First-principles data

crystal & space group & case & theory & remark & isotropic ⁹¹Zr hyperfine coupling a [MHz] \\
\hline
monoclinic ZrO$_2$ & No. 14 & lanthanum-hydrogen pair (La$_\text{Zr}$–H$_\text{i}$), charge +1, spin 1/2, about C1 symmetry, nucleus: Zr with 7 O at 2.03 to 2.45 Å, 2.06 Å from the atom with the most spin & HSE06 & a lower, rearranged state exists; the isotropic part is numerically unsure by about 3 MHz; the isotropic part lacks core polarization & 14.5 \\